| formula | case | theory | E_vac − E_VBM [eV] |
|---|---|---|---|
| SnPtSe₄ | nanosheet | rSCAN | 5.84 |